DFT results

According to PBE0-D3(BJ)/SMD//B3LYP-D4, the aqueous cleavage of the Al-O bond of [Al(OH)3-OSi(OH)3]⁻ (a cluster model of a silicate of Al) by water (3 further explicit waters, in pure water, hydrolysis) (remark: this method missed its lab check; the change with temperature is unreliable; the metal has fewer neighbors than in many solids, so may react far more easily than its film; the metal may hold too few waters; ωB97M-V's barriers on metals are below measured ones; forms with a further bridge, which can be much lower, were left out) has a log10 k (Eyring, per bond, k in s⁻¹, 80 °C, pure water) of 2.9 and a log10 k (Eyring, per bond, k in s⁻¹, 160 °C, pure water) of 3.0.

According to transition-state theory on HSE06-D3(BJ)//r2SCAN+rVV10, the reaction O-SiMe2Cl* + H2O → O-SiMe2(OH)* + HCl (co-reactant's ligand exchange; following O-H* + SiMe2Cl2 → O-SiMe2Cl* + HCl; the grafted Si is bonded to one O of the surface) on α-cristobalite SiO2(101) surface with 4.9 single silanol groups/nm² (1.63 nm² cell) (remark: r2SCAN+rVV10 missed its lab check on barriers; a higher saddle may lie on the way) has a log10 of the barrier-crossing rate in s⁻¹ per vacant site from the gas phase at 100 °C and 1 Torr of -5.7, a log10 of the barrier-crossing rate in s⁻¹ per vacant site from the gas phase at 200 °C and 1 Torr of -4.3, a log10 of the barrier-crossing rate in s⁻¹ per vacant site from the gas phase at 300 °C and 1 Torr of -3.5, a log10 of the barrier-crossing rate in s⁻¹ per vacant site from the gas phase at 400 °C and 1 Torr of -2.9, a log10 of the first-order rate constant in s⁻¹ for barrier crossing from the adsorbed state at 100 °C of -4.1 and a log10 of the first-order rate constant in s⁻¹ for barrier crossing from the adsorbed state at 200 °C of -1.0.

At the PBEsol ΔSCF on r2SCAN+rVV10 geometries level, a C atom (bonded to H and 2 C) of intact adsorbed 2,2,6,6-tetramethyl-3,5-heptanedione (enol) on O(2×2)/Ru(0001) surface with hcp-site O at 1/4 ML coverage (coverage 0.57 per nm²) (remark: not checked against measurements) shows a core-level C 1s binding-energy shift (relative to C bonded to H and 2 C in gaseous Hthd, after adding the adsorbate-free surface's work function) of -0.39 eV.

According to r2SCAN+rVV10 on rev-vdW-DF2 geometries, an ordered monolayer of the phosphonic acid C4H11O3P (R-PO(OH)2 → RPO3H* + ½ H2, R = butyl) on clean Rh(111) (4.02 molecules per nm², 1 per cell) (remark: this kind of calculation missed its lab check; such changes were mostly too negative) has a work function shift relative to the uncoated surface of -1.58 eV.

At the harmonic transition-state theory on r2SCAN+rVV10//rev-vdW-DF2 level, the reaction AlClF2* → AlClF* + F* on Al-terminated Ni2Al3(10-11) (remark: the same calculation in rev-vdW-DF2 missed its lab check on barriers) shows a log10(k_1/s⁻¹), forward step, T = 200 °C of 6.5, a log10(k_1/s⁻¹), forward step, T = 300 °C of 7.7, a log10(k_1/s⁻¹), forward step, T = 400 °C of 8.6, a log10(k_rev/s⁻¹) at 300 °C, per site at unit coverages of 11.0 and a log10 of the fraction of gas-phase collisions with the surface that lead to reaction at 300 °C of 0.0.

According to optB88-vdW//rev-vdW-DF2, the reaction HfCpCl3* + SiCl3* → HfCpCl2* + SiCl4* on Si-terminated HfSi(210) (axes b < c < a) (remark: the same calculation in rev-vdW-DF2 missed its lab check; the top lies below the separated reactants or products) has an activation energy relative to the separately adsorbed reactants of 1.38 eV.

At the harmonic transition-state theory on r2SCAN+rVV10//rev-vdW-DF2 level, the reaction Mo(HI)(NH)I* → Mo(NH)I* + HI* on Mo/N-terminated β-Mo2N(001) (remark: the same calculation in rev-vdW-DF2 missed its lab check on barriers; the program warned about an electronic state) shows a log10(k_1/s⁻¹), forward step, T = 200 °C of 12.4, a log10(k_1/s⁻¹), forward step, T = 300 °C of 12.5, a log10(k_1/s⁻¹), forward step, T = 400 °C of 12.5 and a log10(k_rev/s⁻¹) at 300 °C, per site at unit coverages of 9.3.

According to r2SCAN with half a core hole, an O atom (neighbours Zn at 2.03 Å (which has 4 O), In at 2.10 Å (5 O), Zn at 2.10 Å (4 O), In at 2.20 Å (5 O)) in amorphous In-Zn-O with In:Zn = 1:1 (defect-free, quenched sample 7, 1 eV broadening, energy scale calibrated to ZnO's measured peak) (remark: such values missed their lab check; a learned potential made the glass) has a X-ray absorption onset E_onset at the O K edge (0.25 Mb criterion) of 531.30 eV, an O K-edge absorption centroid position in the 528–548 eV window of 538.67 eV, an E_peak (O K-edge XAS, peak 1 of 4) of 533.8 eV, an O K-edge NEXAFS peak energy (2nd peak out of 4) of 535.6 eV, a position of the 3rd of 4 oxygen K-edge X-ray absorption peaks of 539.4 eV and an O K-edge NEXAFS peak position (4th of 4) of 545.0 eV.